## MoWSnTe₆ (space group Cm, #8)
mTASK results
density of states within about 0.2 eV of the Fermi energy: 0.277 states/eV per atom

## NiRhMg₄ (space group P4/mmm, #123)
PBEsol results
remark: doubtful
density of states within about 0.2 eV of the Fermi energy: 0.389 states/eV per atom

## TlMoOCl₄ (space group C2, #5), under biaxial strain of +1.5% in the (100) plane
rVV10 results
atomic volume: 24.3 Å^3/atom

## KScO2 (space group P63/mmc)
PBEsol results
remark: without LO-TO splitting
highest Γ-point phonon frequency: 594 cm-1

## Rb3TlSi2Se6 (space group P1)
SG4 results
theoretical electronic band gap: 2.13 eV

## Ti₂Zr₂SiGe (space group Imma, #74)
r2SCAN+D3(BJ) results
theoretical electronic band gap: 0.00 eV

## In₅N₂P₂As (space group Imm2, #44)
HSE06 results
theoretical electronic band gap: 0.30 eV

## Na₂CsSbSeS₃ (space group Cm, #8)
PBEsol results
relative permittivity εr (electronic contribution, averaged over directions): 4.200
directionally averaged long-wavelength refractive index: 2.049

## HgPdTl₂Cl₆ (space group C2/m, #12)
r2SCAN+rVV10 results
remark: doubtful
electron effective mass: 1.64 m₀

## Hf2TiSe6 (space group R-3), +3% biaxial strain in the (0001) plane
HSE06+D3(BJ) results
theoretical lowest direct band-gap energy E_dir: 1.068 eV
strain energy: 18.69 meV/atom
average in-plane normal stress (+ tensile, − compressive): 4.200 GPa

## Sn₈CdZn₃ (space group Pm3̄m, #221)
r2SCAN results
theoretical electronic band gap: 0.00 eV

## CdZnMg₂S₄ (space group I4̄, #82)
r2SCAN results
ρ: 3.273 g cm⁻³
mean NN distance: 2.399 Å
lattice parameter a: 5.641 Å
lattice constant c: 11.31 Å
average nearest-neighbor distance around Zn (CN = 4): 2.352 Å
average nearest-neighbor distance around Cd (CN = 4): 2.537 Å

## ZnLa₂Ge (space group Fm3̄m, #225)
PBEsol results
elastic Debye temperature θD: 221.3 K

## Cd₃MgS₂Se₂ (space group Fmm2, #42)
PBEsol results
incompressibility: 55 GPa

## gallium arsenide (GaAs)
PET-OMat-S (machine-learned potential) results
lattice thermal conductivity (κxx + κyy + κzz)/3 at 300 K: 30.84 W m-1 K-1
Tr(κL)/3 at 300 K with zero isotopic mass variance: 31.45 W m-1 K-1
observed: thermal conductivity = 0.455 W/(cm K) (300 K, lattice part)

## chalcopyrite copper gallium diselenide, under biaxial strain of +1.5% in the (110) plane
r2SCAN+D3(BJ) results
strain energy: 4.053 meV/atom
average in-plane normal stress (+ tensile, − compressive): 1.994 GPa